First-principles data

* MgNi5As2 (Immm): r²SCAN elastic constant (C11) 175 GPa, elastic constant (C12) 105 GPa, elastic constant (C13) 121 GPa, elastic constant (C22) 301 GPa, elastic constant (C23) 115 GPa, elastic constant (C33) 201 GPa
* C14H4N4F6 (P-1): r2SCAN+rVV10 elastic constant (C45) 0.2 GPa, elastic constant (C46) -0.7 GPa, elastic constant (C56) 1.8 GPa
* AgSF (P-1, No. 2): r²SCAN elastic constant (C24) 9.9 GPa, elastic constant (C25) -2.8 GPa, elastic constant (C26) 2.5 GPa, elastic constant (C34) 9.7 GPa, elastic constant (C35) 3.2 GPa, elastic constant (C36) -3.5 GPa
* Ta3SiN (Cmcm, No. 63): r²SCAN elastic constant (C44) 110 GPa, elastic constant (C55) 153 GPa, elastic constant (C66) 162 GPa
* BaSr2Zn9 (R-3m, No. 166): r²SCAN elastic constant (C11) 70.6 GPa, elastic constant (C12) 39.8 GPa, elastic constant (C13) 31.7 GPa, elastic constant (C33) 88.6 GPa, elastic constant (C44) 26.8 GPa, elastic constant (C14) -2.5 GPa
* Sc3CS2 (C2/m, No. 12): r²SCAN elastic constant (C11) 241 GPa, elastic constant (C12) 57.6 GPa, elastic constant (C13) 66.7 GPa, elastic constant (C22) 242 GPa, elastic constant (C23) 65.5 GPa, elastic constant (C33) 221 GPa
* YAuSi (P63/mmc, No. 194): r²SCAN elastic constant (C11) 219 GPa, elastic constant (C12) 88.6 GPa, elastic constant (C13) 73.3 GPa, elastic constant (C33) 114 GPa, elastic constant (C44) 49.8 GPa
* LaYPtAu (Amm2, No. 38): r²SCAN elastic constant (C44) 18.1 GPa, elastic constant (C55) 33.9 GPa, elastic constant (C66) 32.8 GPa
* YTaFe4 (F-43m, No. 216): r²SCAN elastic constant (C11) 213 GPa, elastic constant (C12) 89.6 GPa, elastic constant (C44) 82.2 GPa
* C28H26Si2 (P-1, No. 2): r2SCAN+rVV10 elastic constant (C45) 2.7 GPa, elastic constant (C46) 0.3 GPa, elastic constant (C56) 0.7 GPa
* C14H22I2N2O4PtS2 (P-1): r2SCAN+rVV10 elastic constant (C24) -0.6 GPa, elastic constant (C25) 5.6 GPa, elastic constant (C26) -2.1 GPa, elastic constant (C34) -6.0 GPa, elastic constant (C35) 4.5 GPa, elastic constant (C36) -1.7 GPa
* In2AlAsSe3 (Cm): r2SCAN+rVV10 elastic constant (C11) 71.5 GPa, elastic constant (C12) 10.4 GPa, elastic constant (C13) 19.0 GPa, elastic constant (C22) 85.8 GPa, elastic constant (C23) 27.9 GPa, elastic constant (C33) 74.0 GPa
* Sc4Ni3Ga (R-3m, No. 166): r²SCAN elastic constant (C11) 176 GPa, elastic constant (C12) 80.7 GPa, elastic constant (C13) 69.2 GPa, elastic constant (C33) 187 GPa, elastic constant (C44) 47.0 GPa, elastic constant (C14) -3.0 GPa
* La2NiN (Cmcm, No. 63): r²SCAN elastic constant (C44) 35.2 GPa, elastic constant (C55) 37.9 GPa, elastic constant (C66) 30.9 GPa
* LuYO2(O2) (Cm, No. 8): r²SCAN elastic constant (C11) 254 GPa, elastic constant (C12) 150 GPa, elastic constant (C13) 112 GPa, elastic constant (C22) 241 GPa, elastic constant (C23) 123 GPa, elastic constant (C33) 230 GPa
* Y2RhIrIn4 (Amm2, No. 38): r²SCAN elastic constant (C44) 25.1 GPa, elastic constant (C55) 47.2 GPa, elastic constant (C66) 73.7 GPa
* C10H6CuN4NiS4 (P42/mmc, No. 131): r2SCAN+rVV10 elastic constant (C11) 82.2 GPa, elastic constant (C12) 26.1 GPa, elastic constant (C13) 6.9 GPa, elastic constant (C33) 34.4 GPa, elastic constant (C44) 2.3 GPa, elastic constant (C66) 2.1 GPa
* C12H10Na2O6P2 (C2/c, No. 15): r2SCAN+rVV10 elastic constant (C46) 0.7 GPa
* Zr2TiNi3PdAs4 (Pm, No. 6): r²SCAN elastic constant (C11) 213 GPa, elastic constant (C12) 102 GPa, elastic constant (C13) 92.4 GPa, elastic constant (C22) 222 GPa, elastic constant (C23) 104 GPa, elastic constant (C33) 256 GPa
* MgP6N12H4 (Cmce, No. 64): r²SCAN elastic constant (C11) 251 GPa, elastic constant (C12) 79.5 GPa, elastic constant (C13) 33.0 GPa, elastic constant (C22) 298 GPa, elastic constant (C23) 26.8 GPa, elastic constant (C33) 209 GPa
* C4H6N7NaO2 (P21/c, No. 14): r2SCAN+rVV10 elastic constant (C44) 10.7 GPa, elastic constant (C55) 18.1 GPa, elastic constant (C66) 4.1 GPa, elastic constant (C15) -8.5 GPa, elastic constant (C25) 0.1 GPa, elastic constant (C35) -3.6 GPa
* La2O2(O2) (Amm2): r²SCAN elastic constant (C11) 186 GPa, elastic constant (C12) 62.8 GPa, elastic constant (C13) 76.7 GPa, elastic constant (C22) 218 GPa, elastic constant (C23) 65.9 GPa, elastic constant (C33) 131 GPa
* La4PTe2S (P2/m, No. 10): r2SCAN+rVV10 elastic constant (C44) 56.8 GPa, elastic constant (C55) 56.0 GPa, elastic constant (C66) 40.8 GPa, elastic constant (C15) -24.3 GPa, elastic constant (C25) 24.4 GPa, elastic constant (C35) 0.1 GPa
* C8H7O2RbTe (P21/c): r2SCAN+rVV10 elastic constant (C46) 1.6 GPa
* CaLa5S6 (C2/m, No. 12): r2SCAN+rVV10 elastic constant (C11) 139 GPa, elastic constant (C12) 44.6 GPa, elastic constant (C13) 64.5 GPa, elastic constant (C22) 139 GPa, elastic constant (C23) 64.9 GPa, elastic constant (C33) 119 GPa
* Mg2MnSbO6 (P1, No. 1): r2SCAN+U elastic constant (C44) 85.1 GPa, elastic constant (C55) 96.5 GPa, elastic constant (C66) 98.4 GPa, elastic constant (C14) 4.3 GPa, elastic constant (C15) -1.8 GPa, elastic constant (C16) 16.2 GPa
* MgZrTi (Cmcm): r²SCAN elastic constant (C44) 50.3 GPa, elastic constant (C55) 67.3 GPa, elastic constant (C66) 52.1 GPa
* AgGa6Sn (P-1, No. 2): r²SCAN elastic constant (C24) 1.7 GPa, elastic constant (C25) 3.4 GPa, elastic constant (C26) 5.6 GPa, elastic constant (C34) 5.8 GPa, elastic constant (C35) 5.3 GPa, elastic constant (C36) -2.7 GPa
* Ba3Ga2Sb4 (C2/c, No. 15): r2SCAN+rVV10 elastic constant (C44) 13.4 GPa, elastic constant (C55) 11.1 GPa, elastic constant (C66) 19.1 GPa, elastic constant (C15) -4.4 GPa, elastic constant (C25) -3.0 GPa, elastic constant (C35) 8.6 GPa
* TaPd2Pt4 (C2/m, No. 12): r²SCAN elastic constant (C46) 5.5 GPa
* Hf2ZrTiN4 (P2/m, No. 10): r²SCAN elastic constant (C11) 477 GPa, elastic constant (C12) 145 GPa, elastic constant (C13) 179 GPa, elastic constant (C22) 485 GPa, elastic constant (C23) 179 GPa, elastic constant (C33) 456 GPa
* Zr6TiPd (I4/mmm, No. 139): r²SCAN elastic constant (C11) 147 GPa, elastic constant (C12) 83.8 GPa, elastic constant (C13) 83.5 GPa, elastic constant (C33) 115 GPa, elastic constant (C44) 51.3 GPa, elastic constant (C66) 49.4 GPa